{"formula": "tetragonal CuPt4(100)", "sg": "I4/m", "case": "d_slab = 9.1 Å", "xc": "MS-B86bl", "work function [eV]": 5.10}
{"formula": "hexagonal Zr5Si4", "sg": "P63/mcm", "case": "indium substitutional on silicon (InSi) (13-fold site), 1 out of 16", "xc": "GAM", "density of states within about 0.4 eV of the Fermi level [states/eV per atom]": 0.567}
{"formula": "scheelite-type thulium vanadate(001)", "case": "d_slab = 5.5 Å", "xc": "hybrid DFT (HSE06)", "largest spin moment on one atom [μB]": 1.953}
{"formula": "tetragonal CuNi2Mo(110)", "sg": "P4/mmm", "case": "d_slab = 3.7 Å", "xc": "hybrid DFT (HSE06)", "density of states within about 0.2 eV of the Fermi level [states/eV per atom]": 0.649}
{"formula": "rhombohedral La8As3NS3", "sg": "R-3m", "xc": "DFT (r2SCAN)", "density of states within about 0.4 eV of the Fermi level [states/eV per atom]": 0.613}
{"formula": "L12 SnPt3", "case": "yttrium substitutional on tin (YSn), 1 out of 8", "xc": "r2SCAN+SOC", "substitution energy [eV]": -2.58}
{"formula": "tetragonal RhNbBaAs2(100)", "sg": "I-4m2", "case": "d_slab = 12.2 Å", "xc": "WC", "work function [eV]": 3.50}
{"formula": "trigonal Ga3RhY3Si2", "sg": "P31m", "case": "neutral yttrium interstitial (Y_i), simulation box of 27 atoms", "xc": "DFT-PBEsol", "density of states within about 0.4 eV of the Fermi level [states/eV per atom]": 0.395}